With DFT (PBE), we obtain for InSc3Al2N6 [Cm] a mean distance from Sc to its 4 nearest neighbours of 2.104 Å.